According to HSE06, V_O with added N near the a-ZrO2/a-Al2O3 interface (a-Al2O3 side of interface 1, d = 0.1 Å) (remark: one site in one model; a nearby site is lower; a lower state of another sort isn't counted; includes a wider rearrangement of the stack; an unsure charge correction; this method missed its lab check) has a Fermi level above the amorphous ZrO2 VBM at which charge states +4 and +2 have equal formation energy of 1.12 eV.